- hexagonal Sn₃PdTc₂Pa₃ in P-62m, no. 189: r2SCAN formation energy per atom -0.4 eV/atom
- monoclinic MoNbCa₂O₆ in P2₁/c, no. 14: r2SCAN+U density ρ 4.95 g/cc, E_hull (compound itself excluded from the hull) -33 meV atom⁻¹
- (101) monoclinic Y₃CaO₂N₂ surface in C2/m, no. 12: r2SCAN surface energy γ 1.1 J/m2
- orthorhombic BeIr₃RuSi₂ in Pnma, no. 62: r2SCAN cell volume per atom 12 Å^3/atom
- (001) tetragonal Ga₂BiO₄ surface in I4₁/amd, no. 141: r2SCAN surface energy γ 0.6 J/m2
- trigonal SnGa₃KP₄ in P3m1, no. 156, temperature: 300: Boltzmann equation in r2SCAN+rVV10 orientation-averaged phonon thermal conductivity at 300 K from r²SCAN Boltzmann transport calculations 10.51 W m⁻¹ K⁻¹, minimum over directions of the lattice thermal conductivity (LTC) at 300 K using r²SCAN with a dispersion correction 3.27 W m⁻¹ K⁻¹, lattice thermal conductivity anisotropy κ_max/κ_min at 300 K (dispersion-corrected r2SCAN) 4.3, mode-averaged phonon linewidth normalized by frequency at 300 K in r2SCAN with van der Waals corrections 0.7 %, relative coherence contribution to the lattice thermal conductivity at 300 K (BTE, r2SCAN) 0.67 %
- orthorhombic Rb₂As₃ in Fddd, no. 70: HSE06 formation energy per atom -0.4 eV/atom
- hexagonal Al₃SiS₆ in P-6, no. 174: r2SCAN G-modulus 19 GPa, E-modulus 47 GPa
- (10-12) hexagonal Bi₂InRh₃ surface in P6₃/mcm, no. 193: r2SCAN+rVV10 surface energy γ 1.2 J/m2
- (031) orthorhombic Ir₃Ge₂Te surface in Pnma, no. 62: r2SCAN+rVV10 work function 4.7 eV
- orthorhombic Ti₂BiKO₆ in Pma2, no. 28: MS2 cell volume per atom 12 Å^3/atom
- triclinic InTlF₆ in P1, no. 1: r2SCAN r2SCAN electronic dielectric constant 2.92
- Ga2Te3 in Imm2: r2SCAN+rVV10 incompressibility 30 GPa
- orthorhombic Sn₂GeTeSe₂ in Pnma, no. 62, temperature: 300: Boltzmann equation in PET-MAD, on a structure that the potential relaxed and DFT didn't average phonon thermal conductivity at 300 K from Boltzmann transport with an ML potential 1.58 W m⁻¹ K⁻¹, phonon thermal conductivity in the direction of highest conductivity at 300 K from Boltzmann transport calculations with an ML potential 3.27 W m⁻¹ K⁻¹, Boltzmann-transport lattice thermal conductivity κ_l along the poorest-conducting direction at 300 K from a machine-learned force field 0.39 W m⁻¹ K⁻¹, κ_L anisotropy (max/min) at 300 K from the phonon BTE with an ML potential 8.47, mean phonon thermal conductivity κ_ph at 300 K for isotopically pure material (Boltzmann transport, machine-learned force field) 1.61 W m⁻¹ K⁻¹, phonon ⟨Γ/ω⟩ at 300 K (MLIP, BTE) 1.72 %
- hexagonal Pa₇Cu₃O₁₉ in P6₃/m, no. 176: r2SCAN+U incompressibility 140 GPa
- monoclinic Cd₂Te₃O₈ in C2, no. 5: AMSET without the carriers' screening of phonons (r2SCAN's bands fitted to HSE06's, with spin-orbit coupling) fraction of electron scattering due to polar phonons in the pure crystal at 900 K 96 %, AMSET n-type PF_best/PF_worst at 900 K and the optimal doping for the best axis 3.1, maximum n-type power factor along the best axis at 900 K (AMSET) 1.4 μW/(cm K²), electron conductivity σ_n at 900 K (10¹⁹ electrons/cm³, AMSET) 1 S/cm, AMSET-calculated mobility at 900 K for an electron concentration of 10¹⁹ cm⁻³ 1 cm²/(V s)
- KAu8Ga14 in I4mm: r2SCAN+rVV10 formation energy per atom -0.2 eV/atom
- tetragonal ordered Hf₀.₅Zr₀.₅N in I4₁/amd, no. 141: r2SCAN incompressibility 273 GPa
- AgCdZnInS4 in I-4, temperature: 300: Boltzmann equation in PET-MAD, on a structure that the potential relaxed and DFT didn't κ_C/(κ_P + κ_C) at 300 K (phonon BTE, ML potential) 5.74 %, 4ph share of the total scattering rate of heat-carrying phonons at 300 K (phonon BTE with an ML potential) 24.1 %, phonon mean free path at 50% cumulative lattice thermal conductivity at 300 K (BTE, machine-learning potential) 37.2 nm, lattice thermal conductivity along the a axis at 300 K from the Boltzmann transport equation with a machine learning interatomic potential 1.80 W m⁻¹ K⁻¹, lattice thermal conductivity along the b axis at 300 K from the Boltzmann transport equation with a machine-learning potential 1.80 W m⁻¹ K⁻¹, lattice thermal conductivity along [001] at 300 K obtained by solving the BTE with MLIP force constants 1.45 W m⁻¹ K⁻¹
- tetragonal MgLi₂SiTe₄ in I-4, no. 82: r2SCAN incompressibility 28 GPa
- Ir2OsTe6 in Pnma: r2SCAN magnetic moment 0.0 μB per atom
- Zn2PdV2O8 in P-1: r2SCAN cell volume per atom 12 Å^3/atom
- orthorhombic Ta₂O₃Cl₃ in Cmmm, no. 65: HSE06 computed bandgap 0.8 eV
- NaBiS2 in R-3m: r2SCAN, of the electrons alone, at long wavelengths birefringence δ 0.746, refr. index 2.762